{"compound": "FeCu", "space_group": "P4/mmm", "method": "PBEsol", "remark": "doubtful: the cell and its end members may not have kept one structure", "enthalpy of mixing ΔH_mix with respect to pure Fm-3m copper and Fm-3m iron [meV atom⁻¹]": 131.9}